Computed values

compound, symmetry, system, theory, result
CrB-type ScSi, Cmcm, +2% biaxial strain in the (100) plane, vdW-DF3-opt1, density of states within about 0.2 eV of the Fermi level 0.585 states/eV per atom; mean Fermi velocity 3.923 10⁵ m/s
Hf4InGe, Cmmm, -, r2SCAN meta-GGA, density of states within about 0.2 eV of the Fermi level 0.468 states/eV per atom
Sr2TaPt4Si3, "P-4m2, #115", -, r2SCAN meta-GGA, density of states within about 0.2 eV of the Fermi level 0.516 states/eV per atom; shear modulus (Hill average) 45.48 GPa; Young's modulus (Hill average) 122.7 GPa; elastic constant C11 195.7 GPa; elastic constant C12 90.74 GPa; elastic constant C13 116.9 GPa
Zr2BC, "Cmcm, #63", on the lattice of Zr2BN, MS1, density of states within about 0.2 eV of the Fermi level 0.328 states/eV per atom
Sn4ZnTe5, "I4, #79", -, HSE06 hybrid DFT, density of states within about 0.2 eV of the Fermi level 0.083 states/eV per atom
La2Rh3Ag, "R-3m, #166", -, DFT-LDA, density of states within about 0.2 eV of the Fermi level 0.652 states/eV per atom
PdNiIn2Bi, "P3m1, #156", +2.25% biaxial strain in the (10-10) plane, HSE12s, density of states within about 0.2 eV of the Fermi level 0.363 states/eV per atom
RhNi3Cu4, I4/mmm, -, WC, density of states within about 0.2 eV of the Fermi level 1.468 states/eV per atom; spin polarisation near the Fermi level -44.41 %; largest spin moment on one atom 0.440 μB
UNiGa, "P-62m, #189", -, GAM, density of states within about 0.2 eV of the Fermi level 1.980 states/eV per atom; spin polarisation near the Fermi level 70.27 %; largest spin moment on one atom 2.432 μB
TaMoIrRh, "Pmmm, #47", on the lattice of WMoIrRh, HSE06 hybrid DFT, density of states within about 0.2 eV of the Fermi level 0.607 states/eV per atom; shear modulus (Hill average) 151.7 GPa; Young's modulus (Hill average) 397.7 GPa; Poisson's ratio (Hill average) 0.311; longitudinal speed of sound in a polycrystal 5.805 km/s; transverse speed of sound in a polycrystal 3.041 km/s
ordered Hf0.5Ti2.5Sn2, "P4/m, #83", -, HSE06 hybrid DFT, density of states within about 0.2 eV of the Fermi level 0.567 states/eV per atom
Sr2HfNbO6, "P4/mmm, #123", -, r2SCAN+rVV10, density of states within about 0.2 eV of the Fermi level 0.246 states/eV per atom